Simulation summary

compound, space group, system, theory, remark, result
Mg2CdZnS4, I-42m, -, mBJ, -, harmonic average of the effective mass of holes over crystal directions 0.732 m₀
TiHfSr2O6, P4/m, +1.5% biaxial (001) strain at constant perpendicular cell length, PBE, -, "harmonic average of the effective mass of holes over crystal directions 1.284 m₀; E_strained − E_unstrained 5.889 meV/atom; average in-plane normal stress (+ tensile, − compressive) 5.018 GPa"
MgBa2F6, P-3m1, -, PBE, -, harmonic average of the effective mass of holes over crystal directions 7.055 m₀
WO3 (tungstic oxide), P4/nmm, +3% [001]/[110] shear strain, GLLB-SC, doubtful, harmonic average of the effective mass of holes over crystal directions 1.723 m₀